First-principles data

PBEsol on r2SCAN+rVV10 geometries gives a freestanding anatase (I41/amd) TiO₂ (100) slab with 6 cation layers (clean surface) (remark: not checked against measurements; these methods wrongly put other TiO2 phases below rutile) an energy relative to the bulk rutile (P42/mnm) phase of 187.8 meV per cation and an energy of the crystal that it was cut from relative to the bulk rutile (P42/mnm) phase of -63.4 meV per cation.